Simulation summary

* La2IrPdC in P4/mmm, no. 123, 193Ir Mössbauer spectrum: r²SCAN quadrupole splitting (Ir) -12.12 mm/s, field gradient Vzz (Ir) -78.6 ×10²¹ V/m², field gradient's asymmetry (Ir) 0.00